DFT results

Compound	Space group	Functional	Formation energy [eV per atom]
AgAlIn<sub>4</sub>Se<sub>8</sub>	P-42m	DFT-PBEsol	-0.51
ScInAl2N4	Cm	DFT-PBEsol	-1.03